Simulation summary

1. amorphous SiO2 with 4.1 OH per nm², band of the Hf-O stretch of O bonded to C and Hf (mixed with the O-C stretch of CH3 bonded to O; one mode per cell) at the reacting site after the step O-H* + O-Hf(OMe)3* → (O)2Hf(OMe)2* + MeOH (earlier: Hf(OMe)4 monomer binds at O-H and loses OMe as MeOH), 1.5 nm² cell: rev-vdW-DF2 (remark: not checked against measurements; one small patch, and a learned potential made the glass; the product may have lower forms) IR intensity per cell with the field normal to the surface 41 km/mol